First-principles data

PBEsol on HSE06 bands with spin–orbit coupling predicts that CdI2-type SiS2 ([11-20], [0001] shear strain component = +2.4%) has an isotropically averaged electron mobility μe at 300 K of 97.81 cm2/V·s and a directionally averaged hole mobility at 300 K of 48.41 cm2/V·s.

PBEsol on HSE06 bands with spin–orbit coupling gives MgTe (space group R-3m) an isotropically averaged electron mobility μe at 300 K of 104.4 cm2/V·s, an in-plane (basal) electron mobility at 300 K of 122.0 cm2/V·s, an electron mobility along the c axis at 300 K of 69.30 cm2/V·s, a directionally averaged hole mobility at 300 K of 70.85 cm2/V·s, a basal-plane μp at 300 K of 38.44 cm2/V·s and a mobility of holes in the c direction at 300 K of 135.7 cm2/V·s.

PBEsol on HSE06 bands with spin–orbit coupling predicts that trigonal ordered AlP0.5Sb0.5 (space group P3m1) has an isotropically averaged electron mobility μe at 300 K of 1725 cm2/V·s, an in-plane (basal) electron mobility at 300 K of 1914 cm2/V·s, an electron mobility along the c axis at 300 K of 1347 cm2/V·s, an electron mobility at 300 K averaged over directions in the strained plane of 1914 cm2/V·s, an out-of-plane electron mobility at 300 K under in-plane strain of 1347 cm2/V·s and a directionally averaged hole mobility at 300 K of 572.8 cm2/V·s.

PBEsol on HSE06 bands with spin–orbit coupling gives orthorhombic MgGa2SnN4 (space group Pmm2) an isotropically averaged electron mobility μe at 300 K of 1401 cm2/V·s and a directionally averaged hole mobility at 300 K of 20.42 cm2/V·s.

PBEsol on HSE06 bands with spin–orbit coupling gives trigonal BaAlSnH (space group P3m1) an isotropically averaged electron mobility μe at 300 K of 175.3 cm2/V·s, an in-plane (basal) electron mobility at 300 K of 234.8 cm2/V·s, an electron mobility along the c axis at 300 K of 56.28 cm2/V·s, a directionally averaged hole mobility at 300 K of 668.8 cm2/V·s and a basal-plane μp at 300 K of 916.6 cm2/V·s.

PBEsol on HSE06 bands with spin–orbit coupling gives 3R-MoSSe (space group R3m) (-0.75% biaxial strain in the (0001) plane) (remark: doubtful) an isotropically averaged electron mobility μe at 300 K of 174.5 cm2/V·s and an electron mobility at 300 K averaged over directions in the strained plane of 170.9 cm2/V·s.

PBEsol on HSE06 bands with spin–orbit coupling predicts that chalcopyrite-type ZnSiP2 has an isotropically averaged electron mobility μe at 300 K of 601.8 cm2/V·s, an in-plane (basal) electron mobility at 300 K of 766.3 cm2/V·s and an electron mobility along the c axis at 300 K of 272.8 cm2/V·s. Experiment gives ZnSiP2 (I-42d) an electron mobility of 100 cm²/(V s) (chalcopyrite).

PBEsol on HSE06 bands with spin–orbit coupling predicts that CdI2-type HfS2 ([1-100], [11-20] shear strain component = +3.6%) has an isotropically averaged electron mobility μe at 300 K of 35.06 cm2/V·s and a directionally averaged hole mobility at 300 K of 22.16 cm2/V·s.

PBEsol on HSE06 bands with spin–orbit coupling gives monoclinic Sc2InAlN4 (space group C2/m) (-1.6% axial strain in the [100] direction) an isotropically averaged electron mobility μe at 300 K of 159.0 cm2/V·s, an electron mobility parallel to the applied stress at 300 K of 137.9 cm2/V·s, a mean electron mobility transverse to the applied stress at 300 K of 169.5 cm2/V·s and a longitudinal hole mobility μh (along the stress, T = 300 K) of 168.0 cm2/V·s.

PBEsol on HSE06 bands with spin–orbit coupling gives tetragonal Sc2InN3 (space group I4/mmm) (+0.75% equibiaxial strain in (001)) an isotropically averaged electron mobility μe at 300 K of 242.1 cm2/V·s, an electron mobility at 300 K averaged over directions in the strained plane of 362.9 cm2/V·s, an out-of-plane electron mobility at 300 K under in-plane strain of 0.687 cm2/V·s, a directionally averaged hole mobility at 300 K of 132.8 cm2/V·s, an average μh in the strain plane at 300 K of 194.9 cm2/V·s and a hole drift mobility perpendicular to the plane of strain (T = 300 K) of 8.692 cm2/V·s.

PBEsol on HSE06 bands with spin–orbit coupling predicts that rock-salt CdS (-1% axial strain in the [111] direction) has an isotropically averaged electron mobility μe at 300 K of 196.5 cm2/V·s, an electron mobility parallel to the applied stress at 300 K of 195.5 cm2/V·s and a mean electron mobility transverse to the applied stress at 300 K of 196.9 cm2/V·s. In the lab, unstrained CdS (P63mc) shows an electron mobility of 0.035 m²/(V s).

PBEsol on HSE06 bands with spin–orbit coupling gives wurtzite AlP (external pressure of 1 GPa) an isotropically averaged electron mobility μe at 300 K of 330.0 cm2/V·s, an in-plane (basal) electron mobility at 300 K of 428.4 cm2/V·s, an electron mobility along the c axis at 300 K of 133.0 cm2/V·s, a directionally averaged hole mobility at 300 K of 109.3 cm2/V·s, a basal-plane μp at 300 K of 121.6 cm2/V·s and a mobility of holes in the c direction at 300 K of 84.59 cm2/V·s. In the lab, AlP (phase not stated) at ambient pressure shows an electron mobility of 80 cm²/(V s) (300 K, Hall mobility, relatively pure samples) and an electron mobility of 80 cm²/(V s) (300 K, maximum (intrinsic or purest) value). In the lab, AlP (zincblende, F-43m) at ambient pressure shows an electron mobility of 80 cm²/(V s) (300 K, high purity).

PBEsol on HSE06 bands with spin–orbit coupling gives trigonal ordered ZnS0.5Se0.5 (space group P3m1) an isotropically averaged electron mobility μe at 300 K of 470.9 cm2/V·s, an in-plane (basal) electron mobility at 300 K of 460.6 cm2/V·s, an electron mobility along the c axis at 300 K of 491.4 cm2/V·s, a directionally averaged hole mobility at 300 K of 69.68 cm2/V·s, a basal-plane μp at 300 K of 91.78 cm2/V·s and a mobility of holes in the c direction at 300 K of 25.48 cm2/V·s.

PBEsol on HSE06 bands with spin–orbit coupling gives tetragonal MgAl2GeN4 (space group I-42m) (+1.5% equibiaxial strain in (100)) an isotropically averaged electron mobility μe at 300 K of 764.0 cm2/V·s, an electron mobility at 300 K averaged over directions in the strained plane of 734.8 cm2/V·s and an out-of-plane electron mobility at 300 K under in-plane strain of 822.3 cm2/V·s.

PBEsol on HSE06 bands with spin–orbit coupling gives rhombohedral CsScSe2 (space group R-3m) an isotropically averaged electron mobility μe at 300 K of 37.00 cm2/V·s, an in-plane (basal) electron mobility at 300 K of 40.04 cm2/V·s, an electron mobility along the c axis at 300 K of 30.92 cm2/V·s, a directionally averaged hole mobility at 300 K of 33.41 cm2/V·s, a basal-plane μp at 300 K of 46.52 cm2/V·s and a mobility of holes in the c direction at 300 K of 7.194 cm2/V·s.

PBEsol on HSE06 bands with spin–orbit coupling predicts that trigonal InAl2N3 (space group P-3m1) (external pressure of 3 GPa) has an isotropically averaged electron mobility μe at 300 K of 476.3 cm2/V·s, an in-plane (basal) electron mobility at 300 K of 455.3 cm2/V·s, an electron mobility along the c axis at 300 K of 518.3 cm2/V·s, a directionally averaged hole mobility at 300 K of 48.66 cm2/V·s, a basal-plane μp at 300 K of 31.70 cm2/V·s and a mobility of holes in the c direction at 300 K of 82.59 cm2/V·s.